First-principles data

CuZn2InSe4 (I-42m) was studied in r2SCAN, where its formation energy equals -0.70 eV/atom.